Simulation summary

We ran DFT-LDA on a 2D slab of SnO [Pmn2_1] (2-layer) and found that its electron affinity χ is 3.52 eV. As measured, SnO (P4/nmm) has an electron affinity of 3.8 eV (printed film about 4 nm thick, UPS).
We ran DFT-LDA on a 2D slab of In4TeSe2S [Pm] (2-layer) (remark: doubtful) and found that its electron affinity χ is 5.01 eV.